Computed values

Compound; Symmetry; System; Theory; Remark; Result
tetragonal HgSnTe4Tl2; I-42m, #121; -; DFT-HSE06; -; magnetic moment 0.00 μB/atom
hexagonal N2Sc3Tl; P63/mmc, #194; -; r2SCAN+rVV10; -; magnetic moment 0.00 μB/atom
Mn4FeGa; C2/m; -; DFT-PBEsol; -; "modulus of elasticity in shear 72 GPa; E 190 GPa"
OZn; -; -; the study of doping limits (r2SCAN, against HSE06's band edges); -; "depth of the n-type pinning level below the bottom of the conduction band -1.87 eV; p-type pinning level E_pin − E_VBM 0.03 eV; lower of the two doping limits, each measured into the gap from its band edge -1.87 eV"
trigonal ordered Mg0.2Zn0.8Se; P3m1, #156; -; DD-RSH-CAM with spin-orbit coupling; -; calculated electronic band gap 3.09 eV
monoclinic Ru4U2Y3; C2/m, #12; -; DFT-r2SCAN; -; bulk elastic modulus 105 GPa
orthorhombic CuHf2Si4; Cmcm, #63; (151) surface plane; DFT-r2SCAN; -; specific surface energy 1.86 J/m²
rhombohedral AlAsSZn; R3m, #160; -; DFT-r2SCAN; -; calculated electronic band gap 1.81 eV
C15 Ir2Y; -; (110) surface plane; DFT-r2SCAN; -; specific surface energy 2.18 J/m²
triclinic As4O9Sm2; P-1, #2; -; GW (G0W0@r2SCAN); 4f levels left out; calculated electronic band gap 5.48 eV
monoclinic SSe3Sn3; P21/m, #11; -; r2SCAN+rVV10; -; E_form -0.45 eV per atom
trigonal Fe5Sn; P-3m1, #164; (0001) surface plane; DFT-r2SCAN; -; specific surface energy 1.62 J/m²